{"formula": "Cu4Sn", "sg": "I4/m", "case": "+1.6% biaxial strain in the (001) plane", "xc": "DFT (r2SCAN)", "mean density of states in a window of roughly ±0.2 eV centred on EF [states/eV per atom]": 0.248, "⟨σ∥⟩ (tension positive) [GPa]": 1.144}
{"formula": "Ti₂W₂Ru", "sg": "I4/mmm, no. 139", "xc": "rev-vdW-DF2", "mean density of states in a window of roughly ±0.2 eV centred on EF [states/eV per atom]": 0.577}
{"formula": "V₄InC₂Sb", "sg": "P6̄m2, no. 187", "xc": "DFT-PBEsol", "mean density of states in a window of roughly ±0.2 eV centred on EF [states/eV per atom]": 0.771, "isotropic shear modulus μ (Hill approximation) [GPa]": 78.45, "VRH-averaged elastic modulus E [GPa]": 200.0, "C11 [GPa]": 231.8, "C12 [GPa]": 65.24, "C13 [GPa]": 123.7}
{"formula": "B2 CoAl", "case": "[001], [110] shear strain component = +1.5%", "xc": "DFT-PBEsol", "mean density of states in a window of roughly ±0.2 eV centred on EF [states/eV per atom]": 0.481, "average Fermi velocity [10⁵ m/s]": 3.074, "strain energy per atom [meV per atom]": 1.222, "shearing stress [GPa]": 2.327}
{"formula": "NbPt2Se4Te2", "sg": "C2/m", "case": "on the lattice of VPt2Se4Te2", "xc": "DFT-PBEsol", "mean density of states in a window of roughly ±0.2 eV centred on EF [states/eV per atom]": 0.802}
{"formula": "GeSi₃", "sg": "R3̄, no. 148", "case": "under uniaxial strain of +0.5% in the [0001] direction", "xc": "SCAN", "mean density of states in a window of roughly ±0.2 eV centred on EF [states/eV per atom]": 0.062}
{"formula": "TaNbPt₂", "sg": "C2/m, no. 12", "xc": "DFT (r2SCAN)", "mean density of states in a window of roughly ±0.2 eV centred on EF [states/eV per atom]": 0.770}
{"formula": "VCr₃B₂", "sg": "Fmm2, no. 42", "case": "under uniaxial strain of -0.8% in the [001] direction", "xc": "WC", "mean density of states in a window of roughly ±0.2 eV centred on EF [states/eV per atom]": 0.830}
{"formula": "Mg₃HgO₄", "sg": "Pmm2, no. 25", "xc": "DFT-PBEsol", "mean density of states in a window of roughly ±0.2 eV centred on EF [states/eV per atom]": 0.037, "isotropic shear modulus μ (Hill approximation) [GPa]": 20.55, "VRH-averaged elastic modulus E [GPa]": 58.38, "Poisson's ratio (Voigt–Reuss–Hill average)": 0.421, "longitudinal sound velocity vl (polycrystalline) [km s⁻¹]": 5.209, "transverse acoustic velocity vT in polycrystalline form [km s⁻¹]": 1.927}
{"formula": "ScZrSnN", "sg": "P6̄m2, no. 187", "case": "same cell size and shape as ScTiSnN", "xc": "rSCAN", "mean density of states in a window of roughly ±0.2 eV centred on EF [states/eV per atom]": 0.291}
{"formula": "ZnNbCu₄", "sg": "F4̄3m, no. 216", "xc": "hybrid DFT (HSE06)", "mean density of states in a window of roughly ±0.2 eV centred on EF [states/eV per atom]": 0.558}
{"formula": "θ-TaN", "sg": "P6̄m2, no. 187", "case": "+1.5% biaxial strain parallel to (101̄0), zero out-of-plane strain", "xc": "MS-B86bl", "mean density of states in a window of roughly ±0.2 eV centred on EF [states/eV per atom]": 0.030, "strain energy per atom [meV per atom]": 12.86, "⟨σ∥⟩ (tension positive) [GPa]": 12.47}